{"compound": "β-Ga2O3", "method": "DFT (r2SCAN)", "formation energy [eV/atom]": -2.1, "experiment": "formation enthalpy = -2.2 eV/atom (298 K)"}